Calculated properties

With r2SCAN, we obtain for Hf3Si2 [P4/mbm] a mean Bader charge (Hf) of 1.13 e and a mean Bader charge (Si) of -1.70 e.

With r2SCAN, we obtain for perovskite NaSbO$_3$ a mean Bader charge (Na) of 0.88 e, a mean Bader charge (Sb) of 3.14 e and a mean Bader charge (O) of -1.34 e.